Crystal; Symmetry; System; Functional; Volume [Å³ per atom]
CaGe4O9; C2, no. 5; -0.5% biaxial strain in the (010) plane; MACE-MPA-0 (machine-learned potential); 12.5